[DFT (r2SCAN)] PdNiF6 in R-3, +2.25% shear strain between [0001] and [11-20]: max. atomic spin moment m_s = 1.701 Bohr magnetons, E_strain = 1.097 meV/atom, shear stress τ = 1.345 GPa
[PET-OMat-S (machine-learned potential)] AcSCl in F-43m, #216, biaxially strained by +1% in the (111) plane: atomic volume = 29.5 A^3/atom